Calculated properties

crystal; space group; case; method; remark; electron affinity [eV]
(100) Ga3NP2 surface; I-4m2; 5.5 Å thick layer; PBEsol+D3(BJ); -; 4.8
(11-20) ordered In0.5Ga0.5O surface; R-3m; 6.0 Å thick layer; r²SCAN+D3(BJ)-ATM; -; 4.3
magnesium iodide; P3m1; sheet, thickness 1 layer; PBEsol+D3(BJ); -; 2.6
(010) ordered Si0.5Ge0.25Sn0.25 surface; Fmm2; d_slab = 9.7 Å, hydrogen termination; DFT-r2SCAN; -; 3.7
(100) Al2BaTe4 surface; P4/nbm; 4.2 Å thick layer; DFT-HSE06; -; 2.9
(010) SnPb4S3Se2 surface; Cm; 4.2 Å thick layer; DFT-PBEsol; -; 3.2
(001) AuCsTeSe2 surface; C2/c; 14.5 Å thick layer; OFR2; -; 3.2
CuIn2AsS2; I-4m2; (100) surface, 8.1 Å film; HSE12; -; 4.5
(11-20) ZnCd4STe4 surface; R3m; 8.9 Å thick layer; DFT-HSE06; -; 3.7
Mo2SSe2Te; -; sheet; DFT-r2SCAN; doubtful; 4.2
(001) Sc2GeTe4 surface; P-1; 12.8 Å thick layer; DFT-HSE06; -; 4.5
(11-20) FeMgRb2H6 surface; P-3m1; 6.0 Å thick layer; HSE12s; -; 1.4
(10-10) SrBa2S3 surface; P-3m1; 11.4 Å thick layer; SCAN; -; 2.1
(010) ZnBeSe2 surface; Pmn2_1; 7.6 Å thick layer; DFT-PBEsol; -; 3.1
CuVO3; Cm; (010) surface, 11.0 Å film; DFT (LDA); -; 5.0
LaAt3; -; iodine substituting for astatine (2-fold site) in a sheet, 1 in every 24 substituted; SOGGA; -; 3.6
Hf3Pt2Se10; C2/m; sheet, 1 layer; HSEsol; -; 4.5
(010) Ti2Se3 surface; P2_1/m; 5.3 Å thick layer; r²SCAN+D3(BJ); -; 4.9
(100) Zn2Hg2CdSe5 surface; I-4m2; 4.2 Å thick layer; DFT-HSE06; -; 3.6
(11-20) Sc2GeTe surface; P6_3/mmc; 4.0 Å thick layer; MS-PBEl; -; 4.3
(110) zinc-blende boron phosphide surface; F-43m; 9.6 Å thick layer; r²SCAN+rVV10; -; 5.1
(110) caesium hexachloroosmate surface; Fm-3m; 10.8 Å thick layer; TASK; -; 5.1
Pt2MnSe6; -; sheet; HISS; -; 5.3
(100) orthorhombic calcium metagermanate perovskite surface; -; 5.3 Å thick layer; vdW-DF3-opt2; -; 3.2